Q: What does HSE12s give for the (110) surface of PbCO2Cl (C2/m) (8.3 Å film)?
A: The ionization energy is 7.72 eV.

Q: What does PBEsol+DMFT give for NaNiAsO4 (R-3)?
A: The maximum PM-phase persistent d-shell moment is 1.873 Bohr magnetons and the max. instantaneous d moment is 1.907 Bohr magnetons.